Calculated properties

Calculations on an intermetallic Co₄Ni₃(110) slab (Immm) (10.0 Å film) with PBEsol yield a surface formation energy of 2.44 J/m^2.
Calculations on the (100) surface of hafnium palladium silicide Hf₂PdSi₂ (C2/m) (8.9 Å film) with PET-OMat-S (machine-learned potential) yield a surface formation energy of 1.88 J/m^2.
Calculations on the (101) surface of magnesium zirconium nitride MgZrN₂ (I4₁/amd) (16.0 Å film) with TM (remark: doubtful: it includes the strain energy of another functional's geometry) yield a surface formation energy of 1.77 J/m^2.
With r2SCAN+SOC, we obtain for the (100) surface of InSnBi (I4mm) (7.2 Å film) (remark: doubtful: it includes the strain energy of another functional's geometry) a surface formation energy of 0.23 J/m^2.
With r2SCAN, we obtain for an intermetallic Ta₃W₂Ru(110) slab (P4/mmm) (9.0 Å film) a surface formation energy of 3.06 J/m^2.
With PBEsol, we obtain for the (11-20) surface of copper hafnium phosphide Cu₂HfP₂ (P-3m1) (9.4 Å film) a surface formation energy of 1.39 J/m^2.
Calculations on the (010) surface of Ca2MgSbBi (Cmc21) (8.7 Å film) with PBEsol yield a surface formation energy of 0.60 J/m^2.
With PBEsol, we obtain for an Al₂Ga₃N₂Sb₃(010) slab (Cm) (3.8 Å film) a surface formation energy of 0.17 J/m^2.
Calculations on the (010) surface of lead cadmium sulfide PbCd₃S₄ (Cm) (10.5 Å film) with r2SCAN+SOC (remark: doubtful: it includes the strain energy of another functional's geometry) yield a surface formation energy of 0.34 J/m^2.
Calculations on the (110) surface of ScIrCoGa (F-43m) (12.9 Å film) with r2SCAN (remark: doubtful: the cells may be in different spin or electronic states, so their differences needn't come from the stated change) yield a surface formation energy of 1.93 J/m^2.
With LDA, we obtain for the (100) surface of hafnium silicide Hf₈Si (I4/mmm) (18.6 Å film) (remark: doubtful: it includes the strain energy of another functional's geometry) a surface formation energy of 2.34 J/m^2.
With PET-OMAD-S (machine-learned potential), we obtain for an intermetallic AgAl(100) slab (P4/nmm) (4.3 Å film) a surface formation energy of 1.20 J/m^2.
With PBEsol+SOC, we obtain for a ClMoO₅PRb(100) slab (P4/nmm) (6.5 Å film) (remark: doubtful: it includes the strain energy of another functional's geometry) a surface formation energy of 0.16 J/m^2.
With PET-OMat-S (machine-learned potential), we obtain for a Br₂Cl₂CuRb₂(001) slab (Cmce) (10.7 Å film) a surface formation energy of 0.09 J/m^2.
Calculations on an intermetallic CrPd₄Au₄(100) slab (I4/mmm) (8.4 Å film) with HSE06 (remark: not the ground state; doubtful: it includes the strain energy of another functional's geometry) yield a surface formation energy of 1.33 J/m^2.
With r2SCAN+SOC, we obtain for the (10-10) surface of tantalum rhenium silicide TaReSi (P-62m) (5.9 Å film) a surface formation energy of 2.79 J/m^2.
With HISS, we obtain for the (010) surface of Sc2FeSi2 (C2/m) (3.9 Å film) (remark: doubtful: it includes the strain energy of another functional's geometry) a surface formation energy of 2.26 J/m^2.
Calculations on an intermetallic ScV₄Ru₅(101) slab (P4/mmm) (11.8 Å film) with r2SCAN yield a surface formation energy of 2.67 J/m^2.
Calculations on the (010) surface of HfZr2TiN2 (Amm2) (11.4 Å film) with PBEsol yield a surface formation energy of 2.44 J/m^2.
Calculations on an intermetallic Au₂AgZn(11-20) slab (R-3m) (4.3 Å film) with PBEsol yield a surface formation energy of 1.18 J/m^2.
With r2SCAN, we obtain for the (110) surface of magnesium platinum palladium germanide MgPtPdGe (F-43m) (6.6 Å film) a surface formation energy of 0.88 J/m^2.
With HSE12, we obtain for the (11-20) surface of RuO₃ (ruthenium trioxide) (P6₃22) (11.8 Å film) (remark: doubtful: it includes the strain energy of another functional's geometry) a surface formation energy of 0.03 J/m^2.
With PBEsol, we obtain for the (100) surface of Ga8Al3 (C2/m) (8.5 Å film) (remark: doubtful: the cells may differ in a second way, such as a distortion that only some of them made, so their differences needn't come from the stated change) a surface formation energy of 0.71 J/m^2.
With PBEsol, we obtain for the (10-10) surface of cobalt molybdenum arsenide CoMoAs₂ (P6₃/mmc) (14.8 Å film) a surface formation energy of 1.80 J/m^2.
With r2SCAN, we obtain for the (10-10) surface of Ru3CuAl2 (P-3m1) (14.5 Å film) a surface formation energy of 2.37 J/m^2.
With MACE-MPA-0+D3(BJ) (machine-learned potential), we obtain for a double perovskite La₂NiO₆Ti(010) slab (8.3 Å film) a surface formation energy of 1.37 J/m^2.
With SCAN+rVV10, we obtain for the (10-10) surface of MgScGa (P63/mmc) (12.3 Å film) (remark: doubtful: it includes the strain energy of another functional's geometry) a surface formation energy of 1.81 J/m^2.
Calculations on an intermetallic BaIn₂Ga₂(100) slab (I4/mmm) (9.5 Å film) with MACE-MPA-0 (machine-learned potential) yield a surface formation energy of 0.49 J/m^2.
Calculations on the (100) surface of InAlTe3 (P21/c) (12.4 Å film) with PBEsol yield a surface formation energy of 0.16 J/m^2.
With r2SCAN+D3(BJ)-ATM, we obtain for the (11-20) surface of calcium lanthanum bismuth oxide Ca₂LaBiO₆ (R-3) (12.0 Å film) a surface formation energy of 1.09 J/m^2.
Calculations on the (100) surface of barium chromium sulfide BaCrS₂ (P4/nmm) (4.5 Å film) with SevenNet-l3i5 (machine-learned potential) yield a surface formation energy of 0.41 J/m^2.
With HSE06, we obtain for an intermetallic ScAu₄(001) slab (I4/m) (6.0 Å film) (remark: doubtful: it includes the strain energy of another functional's geometry) a surface formation energy of 1.38 J/m^2.